Cs2HgGeTe4 (Fddd) by r2SCAN+rVV10 -> energy above competing phases 1 meV/atom
Ti3P2Se (#194) by r2SCAN meta-GGA -> energy above competing phases 56 meV/atom, states at Fermi level 0.56 per eV per atom
AlBe8Mg2LiN8 (#12) by HSE06 hybrid DFT -> energy above competing phases 25 meV/atom
SnTi2Hf3B8 (#187) by r2SCAN meta-GGA -> energy above competing phases 20 meV/atom, states at Fermi level 0.15 per eV per atom
Al2Ga3Ni8Mn2Si (#166) by r2SCAN meta-GGA -> energy above competing phases 39 meV/atom, states at Fermi level 0.47 per eV per atom
SrHg3Ti4O12 (Im-3) by r2SCAN meta-GGA (remark: with spin-orbit coupling) -> energy above competing phases 47 meV/atom
Ga2NiLa (#12) by r2SCAN meta-GGA -> energy above competing phases -7 meV/atom, states at Fermi level 0.65 per eV per atom
YBiHf2O7 (Cc) by r2SCAN meta-GGA (remark: with spin-orbit coupling) -> energy above competing phases 32 meV/atom
Sn2HgGe4SiAs2 (#119) by r2SCAN meta-GGA -> energy above competing phases 75 meV/atom, states at Fermi level 0.05 per eV per atom
Fe6GeTe6S2 (#21) by r2SCAN meta-GGA -> energy above competing phases 17 meV/atom, states at Fermi level 0.06 per eV per atom
LiNaB2C2 (#187) by r2SCAN meta-GGA -> energy above competing phases 18 meV/atom
HgMg17Si9 (#146) by r2SCAN meta-GGA -> energy above competing phases 27 meV/atom
Ti3GeO (#63) by r2SCAN meta-GGA -> energy above competing phases 6 meV/atom, states at Fermi level 0.46 per eV per atom
Bi4Te (#164) by r2SCAN+rVV10 (remark: with spin-orbit coupling) -> energy above competing phases 44 meV/atom
Ni7O8 (#65) by r2SCAN+U -> energy above competing phases 23 meV/atom
GaIn4Ru20Sc15 (#87) by r2SCAN meta-GGA -> energy above competing phases 27 meV/atom, cohesive energy 5.44 eV/atom, states at Fermi level 0.90 per eV per atom
NiFeZr2Sb2 (#122) by r2SCAN meta-GGA -> energy above competing phases -36 meV/atom
Hg4As3P5 (#1) by r2SCAN+rVV10 -> energy above competing phases 9 meV/atom, cohesive energy 2.48 eV/atom
Al6Mg5O14 (#2) by r2SCAN meta-GGA -> energy above competing phases 34 meV/atom, cohesive energy 5.97 eV/atom
MoTeO6 (#148) by r2SCAN meta-GGA -> energy above competing phases 56 meV/atom
rhombohedral diantimony tritelluride (#166) by r2SCAN+rVV10 -> energy above competing phases -36 meV/atom
Bi2Al9Sb9 (#160) by r2SCAN meta-GGA (remark: with spin-orbit coupling) -> energy above competing phases 42 meV/atom
YTe3Se (#129) by vdW-DF3-opt2 (remark: with spin-orbit coupling) -> energy above competing phases 71 meV/atom
MnCu2Gd2La2O10 (#14) by r2SCAN+U -> energy above competing phases 16 meV/atom